First-principles data

rhombohedral K2SrBe2F8 (No. 166), point defect Li(Be), substitution level 1/8 by r2SCAN+rVV10 → total spin magnetic moment of the cell 1 Bohr magnetons, largest local magnetic moment (spin contribution) 0.213 Bohr magnetons
monoclinic Ga4Al3N7 (No. 8), neutral point defect V(Ga) (site 4 of 4), 28-atom supercell by r2SCAN → total spin magnetic moment of the cell 3 Bohr magnetons, largest local magnetic moment (spin contribution) 0.588 Bohr magnetons
tetragonal zinc silicate (No. 122), point defect As(Zn), substitution level 1/8 by SOGGA → total spin magnetic moment of the cell 0.999 Bohr magnetons, largest local magnetic moment (spin contribution) 0.370 Bohr magnetons
cubic InGa6AlN8 (No. 216), neutral point defect V(Ga), 32-atom supercell by LDA (remark: doubtful: the moment doesn't fit the electron count, so bands are partly filled on this k-mesh) → total spin magnetic moment of the cell 0.667 Bohr magnetons, largest local magnetic moment (spin contribution) 0.126 Bohr magnetons
tetragonal Rb5CoTeO2 (No. 123), point defect Cs(Rb) (10-fold site), substitution level 1/20 by r2SCAN+rVV10 → total spin magnetic moment of the cell 8 Bohr magnetons, largest local magnetic moment (spin contribution) 1.769 Bohr magnetons
orthorhombic magnesium germanium nitride, point defect Mn(Ge), substitution level 1/8 by rSCAN → total spin magnetic moment of the cell 3 Bohr magnetons, largest local magnetic moment (spin contribution) 2.737 Bohr magnetons
rhombohedral In6AlP7 (No. 160), point defect Pb(In) (site 2 of 6), substitution level 1/18 by PBEsol (remark: doubtful: it relaxed to a cell whose proportions differ from the given one's by over 8%) → total spin magnetic moment of the cell 0.241 Bohr magnetons, largest local magnetic moment (spin contribution) 0.030 Bohr magnetons
tetragonal NpOS (No. 129), neutral point defect V(Np), 24-atom supercell by r2SCAN → total spin magnetic moment of the cell 17.1 Bohr magnetons, largest local magnetic moment (spin contribution) 2.906 Bohr magnetons
orthorhombic CsRbMgSn (No. 38), point defect Sb(Sn) (site 1 of 2), substitution level 1/8 by HISS (remark: doubtful) → total spin magnetic moment of the cell 1 Bohr magnetons
monoclinic ScSbO4 (No. 15), neutral point defect V(Sb), 24-atom supercell by LDA (remark: doubtful: the moment doesn't fit the electron count, so bands are partly filled on this k-mesh) → total spin magnetic moment of the cell 3.892 Bohr magnetons, largest local magnetic moment (spin contribution) 0.963 Bohr magnetons
tetragonal zirconium dioxide (No. 137), point defect Na(Zr), substitution level 1/8 by mBJ → total spin magnetic moment of the cell 3 Bohr magnetons, largest local magnetic moment (spin contribution) 0.493 Bohr magnetons
NbSe2I2, neutral point defect V(Nb) in a sheet, 30-atom supercell by r2SCAN → total spin magnetic moment of the cell 1 Bohr magnetons, largest local magnetic moment (spin contribution) 0.148 Bohr magnetons
molybdenum(VI) oxide-II (No. 11), point defect Ge(Mo), substitution level 1/8 by r2SCAN → total spin magnetic moment of the cell 2 Bohr magnetons, largest local magnetic moment (spin contribution) 1.126 Bohr magnetons
Al4ZrTiO10 (Amm2), neutral Al vacancy (site 1 of 2), 48-atom cell by rVV10 → total spin magnetic moment of the cell 3.001 Bohr magnetons, largest local magnetic moment (spin contribution) 0.606 Bohr magnetons
rhombohedral Be3CdZn3S7 (No. 160), neutral point defect Li(i), 42-atom supercell by HSE06 (remark: doubtful) → total spin magnetic moment of the cell 0.000 Bohr magnetons, largest local magnetic moment (spin contribution) 0.000 Bohr magnetons
tetragonal Rb2ZrCl4Br2 (No. 87), point defect In(Zr), substitution level 1/4 by PBEsol (remark: doubtful: the moment doesn't fit the electron count, so bands are partly filled on this k-mesh) → total spin magnetic moment of the cell 0.761 Bohr magnetons, largest local magnetic moment (spin contribution) 0.076 Bohr magnetons
trigonal In7AlN8 (No. 156), neutral point defect V(In) (site 3 of 7), 48-atom supercell by PBEsol → total spin magnetic moment of the cell 3 Bohr magnetons, largest local magnetic moment (spin contribution) 0.491 Bohr magnetons
tetragonal strontium orthostannate (No. 138), point defect Ge(O) (site 1 of 3), substitution level 1/16 by r2SCAN (remark: doubtful: the moment doesn't fit the electron count, so bands are partly filled on this k-mesh) → total spin magnetic moment of the cell 1.125 Bohr magnetons, largest local magnetic moment (spin contribution) 0.428 Bohr magnetons
tetragonal CsMg2Zn2As3 (No. 115), neutral point defect As(Mg), 32-atom supercell by PBEsol (remark: doubtful) → total spin magnetic moment of the cell 0.109 Bohr magnetons, largest local magnetic moment (spin contribution) 0.028 Bohr magnetons
monoclinic silicon (No. 12), neutral point defect V(Si) (site 2 of 3), 54-atom supercell by AM05 (remark: doubtful: the moment doesn't fit the electron count, so bands are partly filled on this k-mesh) → total spin magnetic moment of the cell 0.501 Bohr magnetons, largest local magnetic moment (spin contribution) 0.235 Bohr magnetons
trigonal MgCdZnSe3 (No. 156), point defect As(Se) (next to 1 Cd and 3 Mg), substitution level 1/12 by r2SCAN+D3(BJ) (remark: doubtful: the moment doesn't fit the electron count, so bands are partly filled on this k-mesh) → total spin magnetic moment of the cell 0.778 Bohr magnetons, largest local magnetic moment (spin contribution) 0.309 Bohr magnetons
orthorhombic Fe2ZrO5 (No. 63), neutral point defect O(i), 48-atom supercell by OFR2 → total spin magnetic moment of the cell 0.000 Bohr magnetons, largest local magnetic moment (spin contribution) 3.929 Bohr magnetons
K2RuF2Cl4 (C2/m), neutral Ru interstitial, 36-atom cell by r2SCAN+rVV10 → total spin magnetic moment of the cell 10 Bohr magnetons, largest local magnetic moment (spin contribution) 1.809 Bohr magnetons
Cu2CdSnTe4 (I-42m), W substituting for Cd, 1 in 4 by r2SCAN+rVV10 (remark: doubtful: the moment doesn't fit the electron count, so bands are partly filled on this k-mesh) → total spin magnetic moment of the cell 1.256 Bohr magnetons, largest local magnetic moment (spin contribution) 0.820 Bohr magnetons